According to v2-sregTM, Mg5 Sr1 Zn2 in Immm has a density of states within about 0.4 eV of the Fermi level of 0.479 states/eV per atom.